DFT results

tetragonal Ba2MgPd4Ge3 in No. 115 was studied in r²SCAN, where its states at the Fermi level per eV per atom of its element (Ba 5d) equals 0.62, its states at the Fermi level per eV per atom of its element (Pd 4d) equals 0.30, its states at the Fermi level per eV per atom of its element (Ge 4s) equals 0.039 and its states at the Fermi level per eV per atom of its element (Ge 4p) equals 0.85.